First-principles data

Calculations on CaSiB₂O₆ (space group R3̄, No. 148) with HSE06 yield a net magnetic moment μ of 0.00 μB/atom. Calculations on Pt₃CoTl₂Se₆ (space group P3̄m1, No. 164) with r²SCAN yield a net magnetic moment μ of 0.00 μB/atom. With r²SCAN, we obtain for AlIr₂Li₅Si₂ (space group R3m, No. 160) a net magnetic moment μ of 0.00 μB/atom. With HSE06, we obtain for stannite GaZn₂CuSe₄ a net magnetic moment μ of 0.00 μB/atom. With r²SCAN+rVV10, we obtain for YNa₃Br₆ (space group P2₁/c, No. 14) a net magnetic moment μ of 0.00 μB/atom. With r²SCAN+rVV10, we obtain for Hg2CdSe (space group P4/mmm) a net magnetic moment μ of 0.00 μB/atom. Calculations on SnHgAg₂S₄ (space group I4̄2m, No. 121) with r²SCAN yield a net magnetic moment μ of 0.00 μB/atom. Calculations on RhPo₂ (space group Pa3̄, No. 205) with r²SCAN yield a net magnetic moment μ of 0.00 μB/atom. With r²SCAN, we obtain for TlCsI₄ (space group I4̄, No. 82) a net magnetic moment μ of 0.00 μB/atom. Calculations on NbNa₅O₅ (space group C2/c, No. 15) with r²SCAN yield a net magnetic moment μ of 0.00 μB/atom. With r²SCAN, we obtain for Fe₂MoB₄ (space group Immm, No. 71) a net magnetic moment μ of 0.00 μB/atom. With r²SCAN, we obtain for BaSi (space group Cmcm, No. 63) a net magnetic moment μ of 0.00 μB/atom.